Simulation summary

Task: estimate the r2SCAN result for ZrZn8 (I4/mmm).
Answer: reflectance (λ = 450 nm) 62 %, reflectance (λ = 550 nm) 61 %, reflectance (λ = 633 nm) 62 % and reflectance (λ = 650 nm) 63 %

Q: What does r2SCAN give for the In-Ga compound In7Ga5 (Pmm2)?
A: The reflectance (λ = 450 nm) is 91 %, the reflectance (λ = 550 nm) is 91 %, the reflectance (λ = 633 nm) is 91 % and the reflectance (λ = 650 nm) is 91 %.

Task: estimate the r2SCAN result for the Mg-Ru-Ag compound Mg8RuAg2 (C2/m).
Answer: reflectance (λ = 450 nm) 68 %, reflectance (λ = 550 nm) 67 %, reflectance (λ = 633 nm) 68 % and reflectance (λ = 650 nm) 68 %

Task: estimate the r2SCAN result for BaRh5Sb2 (Immm).
Answer: reflectance (λ = 450 nm) 53 %, reflectance (λ = 550 nm) 60 %, reflectance (λ = 633 nm) 61 % and reflectance (λ = 650 nm) 61 %

Task: estimate the r2SCAN result for the Sr-Cu-In compound SrCu2In5 (Immm).
Answer: reflectance (λ = 450 nm) 67 %, reflectance (λ = 550 nm) 73 %, reflectance (λ = 633 nm) 74 % and reflectance (λ = 650 nm) 73 %

Task: estimate the r2SCAN result for the zirconium gold carbide Zr4AuC2 (Cmcm).
Answer: reflectance (λ = 450 nm) 39 %, reflectance (λ = 550 nm) 40 %, reflectance (λ = 633 nm) 44 % and reflectance (λ = 650 nm) 46 %

Q: What does r²SCAN+rVV10 give for the barium silver arsenide BaAgAs2 (Cmcm)?
A: The reflectance (λ = 450 nm) is 34 %, the reflectance (λ = 550 nm) is 34 %, the reflectance (λ = 633 nm) is 42 % and the reflectance (λ = 650 nm) is 45 %.

Q: What does r2SCAN give for the Zn-Ga-Al compound ZnGa5Al6 (C2/m)?
A: The reflectance (λ = 450 nm) is 93 %, the reflectance (λ = 550 nm) is 92 %, the reflectance (λ = 633 nm) is 92 % and the reflectance (λ = 650 nm) is 92 %.

Task: estimate the r2SCAN result for the copper gallium germanide Cu5GaGe (Cmcm).
Answer: reflectance (λ = 450 nm) 54 %, reflectance (λ = 550 nm) 56 %, reflectance (λ = 633 nm) 64 % and reflectance (λ = 650 nm) 65 %

Task: estimate the r2SCAN result for Y2CuSi (Amm2).
Answer: reflectance (λ = 450 nm) 37 %, reflectance (λ = 550 nm) 47 %, reflectance (λ = 633 nm) 50 % and reflectance (λ = 650 nm) 50 %

Task: estimate the r2SCAN result for ordered Hf1.5Zr1.5In (Pmmm).
Answer: reflectance (λ = 450 nm) 54 %, reflectance (λ = 550 nm) 55 %, reflectance (λ = 633 nm) 61 % and reflectance (λ = 650 nm) 61 %

Q: What does r2SCAN give for the La-Y-Au compound La3YAu4 (P4/mmm)?
A: The reflectance (λ = 450 nm) is 45 %, the reflectance (λ = 550 nm) is 66 %, the reflectance (λ = 633 nm) is 56 % and the reflectance (λ = 650 nm) is 56 %.

Task: estimate the r²SCAN+rVV10 result for GeTe (R-3m).
Answer: reflectance (λ = 450 nm) 55 %, reflectance (λ = 550 nm) 49 %, reflectance (λ = 633 nm) 47 % and reflectance (λ = 650 nm) 47 %

Q: What does r2SCAN give for the Co-Zn compound Co5Zn3 (Cmmm)?
A: The reflectance (λ = 450 nm) is 57 %, the reflectance (λ = 550 nm) is 62 %, the reflectance (λ = 633 nm) is 65 % and the reflectance (λ = 650 nm) is 65 %.

Task: estimate the r2SCAN result for the dysprosium copper germanide Dy3Cu4Ge4 (Immm).
Answer: reflectance (λ = 450 nm) 47 %, reflectance (λ = 550 nm) 43 %, reflectance (λ = 633 nm) 48 % and reflectance (λ = 650 nm) 49 %

Task: estimate the r2SCAN result for the palladium bismuth telluride Pd2BiTe (Pbcm).
Answer: reflectance (λ = 450 nm) 56 %, reflectance (λ = 550 nm) 66 %, reflectance (λ = 633 nm) 72 % and reflectance (λ = 650 nm) 73 %

Task: estimate the r2SCAN result for Mg8Pd2Sn (Imm2).
Answer: reflectance (λ = 450 nm) 72 %, reflectance (λ = 550 nm) 72 %, reflectance (λ = 633 nm) 67 % and reflectance (λ = 650 nm) 67 %

Task: estimate the r2SCAN result for Mg3Pt12Bi (P4/mmm).
Answer: reflectance (λ = 450 nm) 59 %, reflectance (λ = 550 nm) 64 %, reflectance (λ = 633 nm) 64 % and reflectance (λ = 650 nm) 64 %

Task: estimate the r2SCAN result for the Ba-Ag-In-Ga compound BaAgIn2Ga (I4mm).
Answer: reflectance (λ = 450 nm) 57 %, reflectance (λ = 550 nm) 56 %, reflectance (λ = 633 nm) 61 % and reflectance (λ = 650 nm) 62 %

Q: What does r2SCAN give for the Pd-Zn-In compound Pd8Zn2In (Immm)?
A: The reflectance (λ = 450 nm) is 58 %, the reflectance (λ = 550 nm) is 60 %, the reflectance (λ = 633 nm) is 60 % and the reflectance (λ = 650 nm) is 60 %.

Task: estimate the r2SCAN result for the Ba-Mg-Ga compound BaMg4Ga (Pmma).
Answer: reflectance (λ = 450 nm) 70 %, reflectance (λ = 550 nm) 67 %, reflectance (λ = 633 nm) 64 % and reflectance (λ = 650 nm) 65 %

Task: estimate the r2SCAN result for the Ta-Co-Zn compound Ta4CoZn (P4/mcc).
Answer: reflectance (λ = 450 nm) 51 %, reflectance (λ = 550 nm) 56 %, reflectance (λ = 633 nm) 58 % and reflectance (λ = 650 nm) 59 %

Q: What does r2SCAN give for the Ti-Pd-Zn compound Ti4Pd3Zn2 (P-3m1)?
A: The reflectance (λ = 450 nm) is 49 %, the reflectance (λ = 550 nm) is 50 %, the reflectance (λ = 633 nm) is 56 % and the reflectance (λ = 650 nm) is 57 %.

Q: What does r²SCAN+rVV10 give for the Sr-Bi compound SrBi3 (C2/m)?
A: The reflectance (λ = 450 nm) is 59 %, the reflectance (λ = 550 nm) is 58 %, the reflectance (λ = 633 nm) is 57 % and the reflectance (λ = 650 nm) is 56 %.